According to HSE06 hybrid DFT, HgGeS (P21/m) (remark: with a gap too narrow to bar tunnelling) has a NMOS DIBL of 49 mV/V and a SS (nFET) of 69 mV per decade.